DFT results

Task: estimate the HSE06 result for CaIn2B2O7 in R32 (at 2 GPa).
Answer: mean atomic volume 16 Å3/atom